First-principles data

HSE06 hybrid DFT run on CuNi6Mn [#123] finished: atomic volume = 11 Å³/atom